Simulation summary

Y3Au2Ge4 in C2/m
functional: HSE06 hybrid DFT
remark: doubtful: it includes the strain energy of another functional's geometry
ΔE_f: -0.82 eV atom⁻¹

Ti2AgCu3(11-20) surface in P3m1, 6.7 Å thick film
functional: DFT (PBEsol)
work function φ: 4.08 eV

HfPdZn2(110) surface in F-43m, 6.7 Å thick film
functional: MS-PBEl
electronic DOS in a window of about ±0.2 eV centered on the Fermi energy: 0.643 states/eV per atom

YRhPtSi2 in I-4m2, neutral interstitial Rh (Rh_i), 25 atoms per supercell
functional: r2SCAN meta-GGA
electronic DOS in a window of about ±0.4 eV centered on the Fermi energy: 0.447 states/eV per atom

Ti5Rh3 in P63/mcm, Zr replacing Ti (ZrTi) (8-fold site), 1 in every 20 substituted
functional: MS-PBEl
electronic DOS in a window of about ±0.4 eV centered on the Fermi energy: 1.065 states/eV per atom

In2SiS in P-4m2
functional: r2SCAN meta-GGA
elastic tensor component C44: 34.47 GPa
Voigt-Reuss-Hill Poisson ratio ν_VRH: 0.292
longitudinal sound velocity v_l (polycrystalline): 4.512 km/s
v_t (polycrystal): 2.446 km/s
Debye characteristic temperature from elastic data: 270.2 K

LaZnGa3 in I4mm, neutral Ga on the Zn site (GaZn), 25 atoms per supercell
functional: HISS
electronic DOS in a window of about ±0.4 eV centered on the Fermi energy: 0.206 states/eV per atom

Mg2Pb5Se7 in P-1, neutral Se vacancy (VSe) (site 1 of 4), 28-atom cell, chemical potentials of the pure elements
functional: HSE06 hybrid DFT
remark: doubtful: it includes the strain energy of another functional's geometry
formation enthalpy: 2.54 eV

TaW2(001) surface in C2/m, 6.1 Å thick film
functional: DFT (PBEsol)
surface energy: 3.69 J/m2

Ba3CaMg4Bi8 in I4mm
functional: HSE06 hybrid DFT
remark: doubtful: it includes the strain energy of another functional's geometry
mixing enthalpy with respect to P4/nmm BaMgBi2 and P4/nmm CaMgBi2: -13.84 meV/atom

Cd5S2Se2Te(010) surface in Cm, 8.6 Å thick film
functional: HISS
electron affinity (EA): 3.87 eV

Pt5In in C2/m
functional: r2SCAN meta-GGA
electronic DOS in a window of about ±0.4 eV centered on the Fermi energy: 0.846 states/eV per atom

HfCo2B2 in I4/mmm, Rh substituting for Co, 10% Rh
functional: r2SCAN meta-GGA
electronic DOS in a window of about ±0.4 eV centered on the Fermi energy: 0.388 states/eV per atom

LuTlPo2(11-20) surface in R-3m, 13.2 Å thick film
functional: HSE06 hybrid DFT
computed E_g^dir: 1.481 eV

IrRh2In4 in R-3m
functional: DFT (PBEsol)
volume per atom: 18.1 Å3/atom

Zn2Ga4SeS7 in Pm
functional: rev-vdW-DF2
mean separation ⟨d⟩ between selenium and its 3 closest neighbors: 2.523 angstrom
mean separation ⟨d⟩ between sulfur and its 3 closest neighbors: 2.371 angstrom